Computed values

At the rev-vdW-DF2//r2SCAN+rVV10 level, the etch step (*Si)2(*SiH)SiF + H2O2(g) → (*Si)2SiF(OH) + *SiH(OH) (H2O2 breaking the Si-Si dimer bond) on Si(100)(2×1)-H, one H atop each dimer atom (cell area 1.18 nm²) (remark: r2SCAN+rVV10 missed its lab check on barriers; a higher saddle may lie on the way; a lower path may exist; a structure isn't fully relaxed; other bonds change too) shows an activation energy from an intermediate of 1.87 eV, a saddle-point energy relative to the separated reactants of 0.63 eV and a reverse barrier from an intermediate of 6.06 eV. According to rev-vdW-DF2//r2SCAN+rVV10, the reaction OH* + FC6H4NH2 → C6H5FN* + H2O on amorphous HfO2 with 6.7 OH per nm² (1.19 nm² cell) (remark: r2SCAN+rVV10 missed its lab check on barriers; a lower path may exist; one patch of a glass that a learned potential made) has an activation barrier relative to the adsorbed state of 1.01 eV and a ΔE‡ relative to the separated reactants of -0.18 eV. At the RPBE//r2SCAN+rVV10 level, the etch step (*O)4Si + HF(g) + HF(g) → (*O)3SiF + *OH + HF(g) (HF breaking the Si-O back bond, with a second HF as the proton's relay) on bare α-quartz SiO2(0001), closed by siloxane bridges (1.44 nm² cell) (remark: r2SCAN+rVV10 missed its lab check on barriers; a higher saddle may lie on the way; a lower path may exist) shows an E$_a$ (from the adsorbed state) of 3.84 eV, a saddle-point energy relative to the separated-reactant asymptote of 3.66 eV and a ΔE‡_rev (adsorbed products → TS) of 3.47 eV. According to optB88-vdW//r2SCAN+rVV10, the reaction MoCl5 → MoCl5* (between the inhibitors) at a full inhibitor layer of butanethiol (bound by BuSH → C4H9S* + ½ H2; 5.9 per nm²) on bare Mo(110) slab (supercell area of 1.54 nm²) (remark: not checked against measurements; the adsorbed precursor is ionized, so this holds only at about one per cell; the inhibitors move aside, over an unknown barrier; the top may be a constrained point on the way into the layer) has an activation barrier relative to the adsorbed state of 3.04 eV.